compound, space group, theory, B0 [GPa]
calcium cadmium zinc oxide Ca2Cd3ZnO6, C2, r2SCAN, 82
GaAlP2, Pmm2, PBEsol, 86
yttrium rhodium telluride YRhTe, F-43m, r2SCAN, 106
Cr3MnGa2 intermetallic, P4mm, MACE-MPA-0 (machine-learned potential), 132
CsScSSe, R3m, PET-OMAD-S (machine-learned potential), 45
Bi2ZnMg2CaN6, P1, PBEsol, 104
Ta2FeCoCu4 intermetallic, Cmmm, PET-OMat-S (machine-learned potential), 188
vanadium tin nitride V3SnN, Pm-3m, PBEsol, 218